Computed values

compound & symmetry & system & functional & result \\
\hline
niobium arsenide & I4$_1$md & (100)-plane biaxial strain: -2.4% & r2SCAN & lowest ω$_{opt}$(Γ) (< 0 if imaginary) 149.8 cm^-1 \\
AlHfZr$_6$ & P$\bar{6}$m2 & with the lattice vectors of Ti$_6$HfAl & r2SCAN & lowest ω$_{opt}$(Γ) (< 0 if imaginary) 41.72 cm^-1 \\
FeNiPt & I4mm & (110)-plane biaxial strain: +1.6% & r2SCAN & lowest ω$_{opt}$(Γ) (< 0 if imaginary) 113.3 cm^-1 \\
eta-AuSn$_4$ & Ccce & - & r2SCAN & lowest ω$_{opt}$(Γ) (< 0 if imaginary) 32.18 cm^-1 \\
Cd$_3$ClI$_2$Sb & Pm & - & HSE12s & lowest ω$_{opt}$(Γ) (< 0 if imaginary) 24.26 cm^-1 \\
Au$_2$Nb & P6/mmm & at 8 gigapascals & PBEsol & lowest ω$_{opt}$(Γ) (< 0 if imaginary) 58.77 cm^-1 \\
Sc2In3Ga3N8 & P3m1 & - & PET-MAD-S 1.6 (machine-learned potential) & lowest ω$_{opt}$(Γ) (< 0 if imaginary) 42.25 cm^-1 \\
MoPt$_2$Zn & P4/mmm & with the lattice vectors of MoRh$_2$Zn & r2SCAN & lowest ω$_{opt}$(Γ) (< 0 if imaginary) 109.8 cm^-1 \\
LaYPt2 & Amm2 & +1.6% biaxial strain in the (001) plane & r2SCAN & lowest ω$_{opt}$(Γ) (< 0 if imaginary) 62.56 cm^-1 \\
GeNi$_2$Zn & P4/mmm & - & N12 & lowest ω$_{opt}$(Γ) (< 0 if imaginary) 92.95 cm^-1 \\
Au$_2$S$_4$SiZn & Pmn2$_1$ & - & HSE06 & lowest ω$_{opt}$(Γ) (< 0 if imaginary) -25.81 cm^-1 \\
Ta$_3$Te$_4$ & P6$_3$/m & - & r2SCAN & lowest ω$_{opt}$(Γ) (< 0 if imaginary) 46.79 cm^-1 \\
Mg2Zn2SeTe3 & P-4m2 & - & vdW-DF & lowest ω$_{opt}$(Γ) (< 0 if imaginary) 47.25 cm^-1 \\
Cs3Au3P2 & R-3m & +1.5% uniaxial strain along [11-20] & PBEsol & lowest ω$_{opt}$(Γ) (< 0 if imaginary) 32.59 cm^-1 \\
CuMgO2 & P4/mmm & - & r2SCAN & lowest ω$_{opt}$(Γ) (< 0 if imaginary) -213.5 cm^-1 \\
Br$_2$LiO$_4$Sb$_3$ & Amm2 & with the lattice vectors of LiSb$_3$O$_4$Cl$_2$ & PBEsol & lowest ω$_{opt}$(Γ) (< 0 if imaginary) 81.21 cm^-1; ⟨ε$_∞$⟩ 6.857; mean long-wavelength refractive index 2.619 \\
HgHfPd & P4/nmm & on the lattice of MgHfPd & PBEsol & lowest ω$_{opt}$(Γ) (< 0 if imaginary) 58.92 cm^-1 \\
BiCu$_2$LiS$_4$ & I$\bar{4}$2m & - & HSE06 & lowest ω$_{opt}$(Γ) (< 0 if imaginary) 69.08 cm^-1 \\
CdIn$_2$N$_4$Sn & I$\bar{4}$2m & with the lattice vectors of CdIn$_2$GeN$_4$ & PET-OMat-S (machine-learned potential) & lowest ω$_{opt}$(Γ) (< 0 if imaginary) 102.5 cm^-1 \\
Ga3NSb2 & I-4m2 & - & PBEsol & lowest ω$_{opt}$(Γ) (< 0 if imaginary) 38.56 cm^-1 \\
BaC$_2$MgO$_6$ & R$\bar{3}$ & - & HSEsol & lowest ω$_{opt}$(Γ) (< 0 if imaginary) 36.32 cm^-1 \\
ordered Nb$_2$In$_{0.5}$Ga$_{0.5}$ & C2/m & - & PBEsol & lowest ω$_{opt}$(Γ) (< 0 if imaginary) 91.49 cm^-1 \\
HfIn$_2$MgO$_6$ & R3 & under uniaxial strain of -1.5% in the [11$\bar{2}$0] direction & HSE06 & lowest ω$_{opt}$(Γ) (< 0 if imaginary) 124.5 cm^-1 \\
AlAsIn$_2$P$_2$ & I$\bar{4}$m2 & - & PET-OMAD-S (machine-learned potential) & lowest ω$_{opt}$(Γ) (< 0 if imaginary) 53.28 cm^-1; lattice thermal conductivity (κ$_{xx}$ + κ$_{yy}$ + κ$_{zz}$)/3 at 300 K 17.48 W/mK; κ$_L$ perpendicular to c at 300 K 20.21 W/mK; mean phonon thermal conductivity κ$_{ph}$ at 300 K, excluding phonon-isotope scattering 17.50 W/mK \\
Ba$_2$GeHg & Fm$\bar{3}$m & with the lattice vectors of Sr$_2$HgGe & LDA & lowest ω$_{opt}$(Γ) (< 0 if imaginary) 74.70 cm^-1 \\
BiTaTi$_2$ & P4/mmm & - & r2SCAN & lowest ω$_{opt}$(Γ) (< 0 if imaginary) 102.1 cm^-1 \\
SrMgZn2F8 & Cmmm & +1.6% biaxial strain in the (001) plane & r2SCAN & lowest ω$_{opt}$(Γ) (< 0 if imaginary) 40.31 cm^-1; ⟨ε$_∞$⟩ 2.182; mean long-wavelength refractive index 1.477 \\
Ga$_2$SSe$_2$ & Imm2 & - & PBEsol & lowest ω$_{opt}$(Γ) (< 0 if imaginary) 79.28 cm^-1; ⟨ε$_∞$⟩ 7.489; lattice thermal conductivity (κ$_{xx}$ + κ$_{yy}$ + κ$_{zz}$)/3 at 300 K 7.652 W/mK; mean phonon thermal conductivity κ$_{ph}$ at 300 K, excluding phonon-isotope scattering 7.860 W/mK; mean long-wavelength refractive index 2.737 \\
NiZnGa & P42/mmc & - & PBEsol & lowest ω$_{opt}$(Γ) (< 0 if imaginary) 66.28 cm^-1; basal-plane ρ$_e$-ph at 300 K 6.353 μΩ-cm; phonon resistivity ρ$_{ph}$ parallel to c at T = 300 K 10.61 μΩ-cm; λ$_e$-ph 0.260; 300 K electron mean free path 14.78 nm \\
Mg$_2$PbPtSr & I4mm & - & r2SCAN & lowest ω$_{opt}$(Γ) (< 0 if imaginary) 55.84 cm^-1 \\
TaNb6Au & Pm-3 & - & PBEsol & lowest ω$_{opt}$(Γ) (< 0 if imaginary) 95.76 cm^-1 \\
HfTi2Se6 & R-3 & - & r²SCAN+D3(BJ) & lowest ω$_{opt}$(Γ) (< 0 if imaginary) 68.46 cm^-1 \\